Mg2Zn4Se4TeS (Cm) | WC | hole conductivity effective mass (directional harmonic mean): 0.326 m_0
Fe2CoAuN (P4/mmm) | PET-OMat-S (machine-learned potential) | alloy formation enthalpy from the Pm-3m parent compounds Co3AuN and Fe3AuN: -14.02 meV per atom
Ag2SbS3 (Imm2) | LDA (remark: doubtful: it includes the strain energy of another functional's geometry) | E_f: -0.1 eV atom⁻¹
CoRuPt2Ni3 (Imm2) | r2SCAN | D(E) averaged from about 0.4 eV below to about 0.4 eV above EF: 1.102 states/eV per atom | electron spin polarization in an energy window around EF: -40.24 % | highest spin moment of any atom: 2.150 Bohr magnetons | alloy formation enthalpy from the Imm2 parent compounds CoPt3Ni3 and CoRu3Ni3: 13.34 meV per atom
Mg2Hf2Pt3 (10-11) surface (R-3m), 11.7 Å film | rev-vdW-DF2 (remark: doubtful: it includes the strain energy of another functional's geometry) | surface energy: 1.9 J/m2
Cs2PbCl2Br2 (100) surface (I4/mmm), 5.6 Å film | HSE06 | VBM depth below vacuum: 6.1 eV
Ti5TaAl2C4 (P-3m1), neutral Al-on-Ti antisite defect (site 2 of 3), 48-atom cell, from the pure elements | N12 (remark: doubtful: it includes the strain energy of another functional's geometry) | formation energy E_f: 2.0 eV
MgHf2In3 (110) surface (P4/mmm), 4.4 Å film | r2SCAN | calculated VBM–CBM gap: 0.0 eV
RbCuMnTeS (C2221) | HSE06 (remark: not the ground state) | density ρ: 4.521 g/cm3 | mean nearest-neighbor separation: 2.734 angstrom | length of lattice vector a: 6.079 angstrom | b-axis lattice constant: 14.82 angstrom | c lattice constant: 5.930 angstrom | average distance from Te to its 4 nearest neighbors: 2.744 angstrom
beta1-Cu3Al (Fm-3m), Co substituting for Al, 1 in 8 | r2SCAN | D(E) averaged from about 0.4 eV below to about 0.4 eV above EF: 0.273 states/eV per atom | electron spin polarization in an energy window around EF: -5.37 % | M_tot per cell: 2.077 Bohr magnetons | highest spin moment of any atom: 1.965 Bohr magnetons
TiPd2 (I4/mmm), (001) surface, 4.3 Å film | optB88-vdW | E_vac − EF: 4.8 eV
WCo2Ga (P4/mmm), neutral Co-on-W antisite, 32-atom cell | HSE06 | D(E) averaged from about 0.4 eV below to about 0.4 eV above EF: 0.305 states/eV per atom
A15 Nb3Si, Nb-site Sn, 1 in 24 | r2SCAN+D3(BJ)-ATM | substitution energy: 0.5 eV
Rh2ZnIn2 (P4/mbm), (100) surface, 9.8 Å film | PBEsol | surface energy: 1.8 J/m2
CuGa2AsS2 (I-4m2), Ga-site Zn, 1 in 10 | PBEsol | length of lattice vector a: 3.833 angstrom | c lattice constant: 16.09 angstrom | average bond length at the dopant site (4 nearest neighbors): 2.370 angstrom | volume change per atom: -0.171 %
HfMoGe (100) surface (Pnma), 7.0 Å film | SevenNet-0 (machine-learned potential) | surface energy: 2.3 J/m2
B6P5N (P-62m) | r2SCAN+rVV10 | density ρ: 2.031 g/cm3 | mean nearest-neighbor separation: 1.718 angstrom | length of lattice vector a: 5.357 angstrom | c lattice constant: 7.690 angstrom | average distance from N to its 3 nearest neighbors: 1.504 angstrom | average distance from P to its 3 nearest neighbors: 1.848 angstrom
HfZr2S6, Hf-site Sb in a sheet, 1 in 4 | HSE12s | VBM depth below vacuum: 6.5 eV
iron monoboride (FeB) (Pnma), (001)-oriented surface, 4.0 Å film | PBEsol | surface energy: 3.2 J/m2
Zr2Ag4Zn3 (Fmmm), (001) surface, 6.7 Å film | PBEsol | surface energy: 1.3 J/m2
actinium oxide (Ac2O3) (P-3m1), O-site N (6-fold site), 1 in 27 | r2SCAN+D3(BJ)-ATM | substitution energy: 5.3 eV
RbCuTe3 (C2/c), Pd substituting for Cu, 1 in 6 | PET-OMat-S (machine-learned potential) | substitution energy: -0.5 eV
Rb2TeO2F4 (110) surface (C2/m), 10.4 Å film | HISS | calculated Eg^dir: 6.292 eV
WTaMoRu5 (Cm) | rev-vdW-DF2 (remark: doubtful: it includes the strain energy of another functional's geometry) | alloy formation enthalpy from the Fmm2 parent compounds WMo2Ru5 and WTa2Ru5: -1.425 meV per atom